Q: What does PBE give for the potassium vanadium oxide KV2O5 [No. 59] (remark: doubtful: it includes the strain energy of another functional's geometry)?
A: The energy of formation is -2.37 eV per atom.

Task: estimate the r2SCAN result for GaSeTeTl [No. 40] (remark: doubtful: it includes the strain energy of another functional's geometry).
Answer: energy of formation -0.55 eV per atom

Task: estimate the PBE+U result for ferrous metasilicate (FeSiO3) [No. 15].
Answer: energy of formation -2.58 eV per atom
When FeSiO3 (phase not stated) is measured, the formation enthalpy is -276 kcal/mol (298 K).

Task: estimate the PBE result for the vanadium indium arsenide VInAs [No. 5] (remark: doubtful: it includes the strain energy of another functional's geometry).
Answer: energy of formation 0.05 eV per atom

Task: estimate the PBE result for the tin palladium germanide Sn2Pd3Ge [No. 166].
Answer: energy of formation -0.32 eV per atom

Q: What does LAK give for GeIr2Pd2Si3 [No. 6] (remark: doubtful: it includes the strain energy of another functional's geometry)?
A: The energy of formation is -0.47 eV per atom.

Q: What does PBE+U give for the gadolinium iron germanide Gd3Fe4Ge4 [No. 71]?
A: The energy of formation is -0.44 eV per atom.

Task: estimate the PBE+U result for Cs2RbFeO3 [P213].
Answer: energy of formation -1.49 eV per atom